formula; case; functional; remark; result
Ga-Zn-O in the amorphous phase (Ga:Zn at. ratio 5:1); "Ga atom (neighbours O at 1.89, 1.91 and 1.91 Å; nearest metal Zn at 2.97 Å; 2.06 Å from the defect) with the most spin in its sphere at an O vacancy holding one H (charge 0; as H on metal; the missing O was bonded to 3 Ga; nearest metals Ga at 2.0 Å, Ga at 2.0 Å, Ga at 2.1 Å, Ga at 3.2 Å and Ga at 3.4 Å)"; LAK on r2SCAN geometries; "a learned potential made the glass; it may ionize in a larger cell; this form is never the stable one in HSE06"; "net s spin on the atom (in its PAW sphere) 0.217 electrons; net p spin on the atom (in its PAW sphere) 0.102 electrons; net d spin on the atom (in its PAW sphere) -0.001 electrons"
amorphous InGaZnO4 of low density (5.53 g/cm³); "O atom (neighbours In at 2.05 Å (which has 5 O), In at 2.05 Å (4 O), In at 2.19 Å (6 O); 3.08 Å from the defect) at an O vacancy with one H 2.4 Å away (charge 0; as H on metal; the missing O was bonded to 2 In and 1 Zn; the metals nearest to the vacant site are In at 1.9 Å, In at 2.3 Å, Zn at 2.4 Å, In at 3.2 Å and Zn at 3.3 Å)"; r²SCAN; "a learned potential made the glass; this form is never the stable one in HSE06"; "net s spin on the atom (in its PAW sphere) 0.004 electrons; net p spin on the atom (in its PAW sphere) 0.082 electrons"